DFT results

AuGa in I4₁/amd was studied in DFT-PBEsol, where its theoretical E_gap equals 0.00 eV. Experiment gives AuGa (B31, Pnma) a band gap of 0 eV (a metal, no gap).
Within DFT-r2SCAN, W2MoGeC4 in P3m1 (+1% biaxial strain in the (11-20) plane, other dimensions held) is found to have a N(E) within ~0.2 eV of EF of 0.492 states/eV per atom, an energy relative to the unstrained structure of 4.117 meV/atom and an average in-plane stress (tensile positive) of 5.098 GPa.
Pb₂Ge₂STe₃ in R3m was studied in DFT-r2SCAN, where its reciprocal of the direction-averaged inverse hole effective mass equals 0.404 m0.
Within PET-OMat-S (machine-learned potential), Ti₅Ni₃ in P4/mmm is found to have a modulus of rigidity (Hill average) of 45.88 GPa, a polycrystalline Young's modulus (Hill) of 123.8 GPa, an elastic stiffness coefficient c11 of 187.4 GPa, an elastic stiffness coefficient c12 of 100.6 GPa, an elastic stiffness coefficient c13 of 122.3 GPa and an elastic stiffness coefficient c33 of 160.1 GPa.
A15 Mo3Sn in Pm-3n was studied in DFT (LDA), where its E_form equals 0.01 eV/atom.
TiMoAuAl in Pmmm was studied in DFT-r2SCAN, where its E_form equals -0.41 eV/atom.
Ba₂SrMgS₄ in Cmmm was studied in DFT-PBEsol, where its frequency of the lowest Γ-point optical mode (negative values denote imaginary frequencies) equals -107.5 cm⁻¹, its mean high-frequency relative permittivity equals 5.283 and its zero-frequency electronic refractive index (directional average) equals 2.298.
Within DFT-HSE06, Sc2VPO8 in I-4m2 (remark: doubtful: it includes the strain energy of another functional's geometry) is found to have a ΔH_mix relative to ScVO₄ (I41/amd) and ScPO₄ (I41/amd) of 7.400 meV/atom.